When Zr at the Σ13 (431)[-111] symmetric tilt grain boundary in fcc Cu (one solute atom per 0.98 nm²) is calculated with RPBE (remark: only its sign in r2SCAN was checked against measurements), the solute-induced change in the work of separation per solute atom in the Rice-Wang model, lowest-energy site on either fracture surface (negative = embrittling) is 0.64 eV.
When Cr at the Σ5 (210)[001] symmetric tilt grain boundary in bcc Mo (one solute atom per 0.89 nm²) is calculated with RPBE (remark: only its sign in r2SCAN was checked against measurements; the fracture surfaces are metastable), the solute-induced change in the work of separation per solute atom in the Rice-Wang model, lowest-energy site on either fracture surface (negative = embrittling) is -0.06 eV.
When Ge at the (10-12)[1-210] symmetric tilt grain boundary in hcp Ru (one solute atom per 0.69 nm²) is calculated with PBEsol (remark: only its sign in r2SCAN was checked against measurements), the Rice-Wang change in cleavage work per impurity atom (negative when embrittling), impurity left in place on cleavage is -0.57 eV.
We ran r²SCAN on Mg replacing Co at the coincident-site interface formed by Si-terminated CoSi₂(111) and β-Si₃N₄(0001) (1 solute per 0.49 nm², 4:1 surface unit cell match, twist angle 0°, Si₃N₄ strain -1.2% and -1.2%) (remark: this method missed its lab check; an idealized interface, with no sites tried inside the Si3N4; depends on the coverage, as the cell is narrow; the fracture surfaces are metastable; includes a transfer of charge that parted faces wouldn't have) and found that its solute-induced change in the work of separation per solute atom in the Rice-Wang model, solute on the Si₃N₄ side after fracture (negative = embrittling) is -1.17 eV and its shift in the work of separation per unit interface area due to segregation, for cleavage leaving the solute on Si₃N₄ is -0.38 J/m².